Simulation summary

Q: What does ωB97M-V/SMD//B3LYP-D4 with no outer waters give for [Zr(C3H3O4)(OH)(H2O)5]²⁺(aq) (dodecahedral, singlet, ligand bound by 2 carboxyl O, protonated at carboxyl O; ligand, in any protonation state: malonate)?
A: The lowest Zr–O(carboxyl) Wiberg bond index is 0.30, the max WBI(Zr–O_carboxyl) is 0.59, the Zr–hydroxido Wiberg BO is 0.93, the smallest Wiberg bond order among the Zr–OH2 bonds is 0.32 and the highest Wiberg bond index (WBI) between Zr and a coordinated water molecule is 0.36.